Within DFT-PBEsol, HfN (P63/mmc) (remark: doubtful) is found to have a mean Fermi velocity of 5.011 10⁵ m/s. Au2BiAlO4 (P-3m1) was studied in MACE-MPA-0 (machine-learned potential), where its volume equals 15 Å³ per atom. Within MACE-MPA-0 (machine-learned potential), galena (lead(II) sulfide) (NaCl-type starting structure) is found to have a bulk modulus of 50 GPa. Experimentally, it has a bulk modulus of 62.8 GPa (rocksalt (B1)). Within DFT-PBE, Pb2ZnReO6 (Fm-3m) is found to have a density of states within about 0.2 eV of the Fermi level of 0.400 states/eV per atom, a spin polarisation near the Fermi level of 40.80 % and a largest spin moment on one atom of 0.471 μB. Within GFN1-xTB (tight binding), titania (Fd-3m) (at p = 1.5 GPa) (remark: doubtful) is found to have a hole mass (harmonic mean over directions) of 2.227 m_e. As measured, TiO2 (anatase, I41/amd) at ambient pressure has a hole mass of 0.8 m_e (298 K). IrNiSi (Amm2) was studied in DFT-PBEsol, where its density of states within about 0.2 eV of the Fermi level equals 0.718 states/eV per atom. Ga2TeSe (P-6m2) (+2.4% biaxial strain in the (0001) plane) was studied in PBE+D3(BJ), where its energy relative to the unstrained cell equals 7.898 meV/atom and its mean in-plane stress, positive in tension equals 1.919 GPa. Within DFT-PBE, GaAl7N8 (P3m1) is found to have a hole mass (harmonic mean over directions) of 0.798 m_e.